First-principles data

LAK on r²SCAN geometries predicts that an O atom (bonded to 2 Ga and 1 Zn at 1.85 to 1.94 Å) in amorphous phase of InGaZnO<sub>4</sub> (3 K/ps quench) (pristine, quenched model 1) (remark: such values missed their lab check; a learned potential made the glass) has a quadrupole coupling C_Q of ¹⁷O of 5.08 MHz.